Calculated properties

PET-OMat-S (machine-learned potential) run on Ni3Au2AgPb2 (Amm2) finished: formation energy = 0.20 eV/atom